Computed values

Formula & Symmetry & Case & Method & Remark & Result \\
\hline
a-InGaZnO$_{4}$ surface at a coverage of 6.9 OH/nm² & - & band of the rock of CH2 bonded to C and N (mixed with the rock of CH3 bonded to C; the lower in wavenumber of 2 such; 2 modes per cell) at the reacting site before the step O-SiH2(NEt2)* + H2O → O-SiH2(OH)* + HNEt2 (earlier: SiH2(NEt2)2 binds at O-H and loses NEt2 as HNEt2), lateral cell size 1.2 nm² & r2SCAN+rVV10 & one small patch, and a learned potential made the glass & contribution of the assigned motion to the band 44 % \\
In-Ga-Zn oxide (amorphous, 4:1:1 metal atomic ratio) & - & In atom (bonded to 6 O; 3.56 Å from the defect) at an O vacancy (charge +2; the missing O was bonded to 3 In and 2 Zn; nearest metals In at 2.3 Å, Zn at 2.5 Å, In at 2.5 Å, Zn at 2.5 Å and In at 2.6 Å) & r2SCAN & not checked against measurements; a learned potential made the glass; includes a lasting rearrangement of the glass; without the cell's charged background, about 0.2 eV higher per unit of positive charge; with the core hole its sign may differ & initial-state indium 1s core-electron binding energy minus its mean value in the film without defects -0.38 eV; defect-induced initial-state shift in the In 1s binding energy of the same atom 0.06 eV \\
wurtzite GaN & P63mc & Al on Ga's site next to Be on Ga's site, net spin 1 μB at charge 0 and 0 μB at charge -1 & r2SCAN & one charge would lose its carrier to a band; such barriers missed their lab check, and real ones can be far lower & classical barrier for electron capture at charge state 0 (configuration-coordinate diagram) 0.90 eV \\
Ca/Mo co-substituted Pca2₁ ZrO$_{2}$ (Ca on 6.25% of cation sites, Mo on 6.25% of cation sites) & - & σ = 0, single SQS configuration, Zr$_{28}$Ca$_{2}$Mo$_{2}$O$_{64}$ & HSE06 & not checked against measurements & direction-averaged optical permittivity 4.71 \\